4H-carborundum, (Ti_Si + N_i) complex, 4H polytype, charge +2, spin 1/2, on the quasi-cubic site of Si, about Cs symmetry, nucleus: Ti with 5 C at 1.96 to 2.79 Å, 1 N at 2.15 Å and 2 Si at 2.64 Å, part of the defect, 2.15 Å from the atom with the most spin; DD-PBE0 on HSE06 geometries (remark: transition-metal guests' couplings missed their lab check); isotropic ⁴⁷Ti hyperfine coupling a 1.65 MHz; axial ⁴⁷Ti hyperfine coupling b (A∥ = a + 2b) 0.52 MHz
adsorbate-free Ge(100) with tilted dimers in a p(2×2) arrangement, band of the symmetric C-H stretch of CH3 bonded to N (the lower in wavenumber of 2 such; one mode per cell) at the reacting site after the step Hf(NEtMe)4 → Hf(NEtMe)3* + NEtMe*, 1.3 nm² per periodic cell; rev-vdW-DF2 (remark: not checked against measurements; the product may have lower forms); infrared intensity (per cell, field normal to the surface) 36 km/mol
monoclinic ZrO2 [P21/c], Cl on O's site next to a vacancy of O, charge +2, spin 1/2, on the O site with 3 Zr at a mean 2.09 Å and the O site with 3 Zr at a mean 2.09 Å, about C1 symmetry, nucleus: O with 3 Zr at 2.10 to 2.14 Å, 4.71 Å from the atom with the most spin; r²SCAN on HSE06 geometries; quadrupole coupling eQVzz/h of ¹⁷O 0.63 MHz; net spin on the atom (in its Voronoi cell) 0.041 electrons
tetragonal barium metatitanate [P4mm, #99], As_O, at the 1b Wyckoff position with 2 Ti nearest neighbours, average distance 2.05 Å; DFT-r2SCAN (remark: the perfect host is probably unstable at 0 K); distance from the As atom to its nearest neighbour, O (charge +7) 1.76 Å; displacement of the As atom from the lattice site (charge +7) 1.67 Å
rutile GeO2 [P42/mnm], Ga on Ge's site next to interstitial H, charge 0, atom: Ga with 6 O at 1.88 to 2.06 Å, part of the defect; r²SCAN ΔSCF (remark: such values missed their lab check, which had only other elements); core-level Ga 2p binding-energy shift (relative to Ga on Ge's site at charge -1) 0.62 eV; initial-state part of the Ga 2p shift (relative to Ga on Ge's site at charge -1) 0.63 eV; final-state (screening) part of the Ga 2p shift (relative to Ga on Ge's site at charge -1) -0.01 eV
H transfer from adsorbed COOH to the Si/Ti-terminated C54-TiSi2(131) surface (unit cell with a < b < c) to give CO2* and H*; harmonic transition-state theory on RPBE//rev-vdW-DF2; log10 of the forward rate constant in s⁻¹ (200 °C) 9.8; log10 of the forward rate constant in s⁻¹ (300 °C) 10.4; log10 of the forward rate constant in s⁻¹ (400 °C) 10.8; log10 of the backward rate constant in s⁻¹ (300 °C, per site at unit coverages) 4.8
a-ZnSnO3, reaction Sn-O + H2 → Sn-H + H-O of one molecule with one Sn-O bond, for a representative 2.09 Å bond between the Sn under attack (bound to 6 O) and the leaving-group O (bound to 2 Sn and 1 Zn, at 98° and 108° to the bond); PBE0-D3(BJ) on r²SCAN+rVV10 geometries (remark: barely checked against measurements; a learned potential made the glass; other bonds change too; probably about 0.2 eV too low, to judge by coupled cluster on molecules; the search is unsure in glasses with a metal; reducing the cations instead may be far more favourable); transition-state energy (relative to the free gas and the empty glass) 2.18 eV; activation barrier (from the molecule's lowest state beside the bond) 1.39 eV
RuCp2 adsorbed on bare Cu(100), coverage 0.99 per nm², intact; r²SCAN+rVV10 (remark: partly dissociated, with a bond stretched by over 18%); shortest bond from adsorbate Ru to surface Cu 2.56 Å; shortest bond from adsorbate C to surface Cu 2.08 Å; largest change in Ru-C bond length on adsorption 2.608 Å; largest change in C-H bond length on adsorption 0.052 Å; largest change in C-C bond length on adsorption 0.019 Å
amorphous ternary oxide containing indium and gallium in a mole ratio of 2 to 1, O atom (neighbours Ga at 1.92 Å (which has 6 O), Ga at 1.97 Å (5 O), In at 2.06 Å (5 O); 2.52 Å from the defect) at an O vacancy (charge 0; the missing O was bonded to 2 In and 1 Ga; nearest metals Ga at 1.5 Å, In at 1.9 Å, In at 2.4 Å, In at 3.2 Å and Ga at 3.3 Å); LAK on r²SCAN geometries (remark: such values missed their lab check; a learned potential made the glass); quadrupole coupling C_Q of ¹⁷O 3.85 MHz; field-gradient asymmetry η 0.40
tetragonal (P42/nmc) phase of Hf0.25Zr0.75O2 doped with Ga on 12.5% of cation sites, with 3.12% of the O sites vacant for charge compensation, zero stress, one Zr21Hf7Ga4O62 special quasirandom structure (SQS); DFT-r2SCAN (remark: the same calculation in r2SCAN+rVV10 missed its lab check; the tetragonal cell is distorted, and is tetragonal only on average); mean static permittivity (at fixed strain) 27.0; lowest principal static permittivity (at fixed strain) 23.0; middle principal static permittivity (at fixed strain) 28.1; highest principal static permittivity (at fixed strain) 29.8
bare β-Si3N4 (10-10) surface, C atom (in C2H5Zn; bonded to 2 H, C and Zn) of reacted ZnEt2 (split into C2H5Zn (on N) and C2H5 (on Si)), at a coverage of 0.76/nm²; r²SCAN ΔSCF on r²SCAN+rVV10 geometries (remark: its lab check passed, but had no case like this; other products may be lower); core-level C 1s binding energy (from the vacuum level of the adsorbate-free surface, calibrated to one measured line) 289.00 eV
HfO2(-111) (monoclinic, hydroxylated, 2.3 terminal OH + 2.3 bridging OH + 2.3 H2O per nm²), C atom (bonded to 3 H and O) of intact adsorbed MeOH, at a coverage of 0.76/nm²; r²SCAN ΔSCF on r²SCAN+rVV10 geometries (remark: not checked against measurements); core-level C 1s binding-energy shift (relative to C bonded to 3 H and O in gaseous MeOH) -0.49 eV; initial-state part of the C 1s shift (relative to C bonded to 3 H and O in gaseous MeOH) 0.91 eV; final-state (screening) part of the C 1s shift (relative to C bonded to 3 H and O in gaseous MeOH) -1.40 eV
amorphous ternary oxide containing gallium and zinc in a mole ratio of 1 to 1, O atom (neighbours Ga at 1.90 Å (which has 4 O), Zn at 1.99 Å (3 O), Zn at 2.02 Å (4 O), Zn at 2.12 Å (4 O); 3.71 Å from the defect) at an O vacancy holding one H (charge 0; as H on metal; the missing O was bonded to 2 Ga and 1 Zn; nearest metals Ga at 1.7 Å, Ga at 1.9 Å, Zn at 2.3 Å, Zn at 3.0 Å and Zn at 3.3 Å); LAK on r²SCAN geometries (remark: not checked against measurements; a learned potential made the glass; it may ionize in a larger cell; this form is never the stable one in HSE06); isotropic ¹⁷O hyperfine coupling -42.0 MHz; principal ¹⁷O hyperfine value (smallest in size) -37.3 MHz; principal ¹⁷O hyperfine value (middle in size) -37.5 MHz; principal ¹⁷O hyperfine value (largest in size) -51.0 MHz
perovskite-phase SrZrO3 with 1 indium substituted for zirconium and 1 hydrogen interstitial for every 8 formula units, most favorable arrangement found, cell and ions relaxed, space group P1, referred to pseudo-cubic axes a ≤ b ≤ c; PBEsol on r²SCAN+rVV10 geometries (remark: not checked against measurements); mean Born effective charge of H along a 0.74 e; mean Born effective charge of H along b 0.31 e; mean Born effective charge of H along c 0.77 e
fluorine-on-oxygen substitutional defect in amorphous indium-gallium-zinc oxide (In:Ga:Zn molar ratio of 2:1:3); DFT-r2SCAN (remark: a learned potential made the glass; not checked against measurements; some of the neutral vacancies are shallow in r2SCAN, and may ionise in a larger cell); standard deviation over sites of the Fermi level, counted upwards from the conduction band minimum, at which the ion takes two electrons and parts into a neutral O vacancy and a distant ion (charge +1) 0.30 eV
α-cristobalite SiO2(101) surface with 4.9 single silanol groups per nm², band of the antisymmetric Ga-C stretch of CH3 bonded to Ga (2 modes per cell) at the reacting site after the step Hf-O-H* + GaMe3 → Hf-O-GaMe2* + CH4 (earlier: HfCl4 binds at O-H and loses Cl as HCl, then H2O replaces the grafted group's Cl with OH, releasing HCl (three times)), 1.6 nm² per periodic cell; r²SCAN+rVV10 (remark: the product may have lower forms; less sure, as it couples to atoms that were held); share of the named motion in the band 48 %